First-principles data

At the HSE06 level, Cd on Nb's site in ferroelectric LiNbO3 (R3c) shows a shortest Cd–O bond length, q = -3 of 2.16 angstrom and a Cd off-site displacement, q = -3 of 0.01 angstrom.